According to r2SCAN, an O atom (bonded to 1 In, 1 Ga and 1 Zn; 2.55 Å from the defect) at an O vacancy (charge +2; the missing O was bonded to 2 Ga and 1 Zn; nearest metals Ga at 1.8 Å, Zn at 2.0 Å, Ga at 2.1 Å, Ga at 3.3 Å and Ga at 3.7 Å) in amorphous InGaZnO4 of low density (5.53 g/cm³) (remark: such values missed their lab check; a learned potential made the glass) has a quadrupole coupling C_Q of ¹⁷O of 4.72 MHz and a field-gradient asymmetry η of 0.65.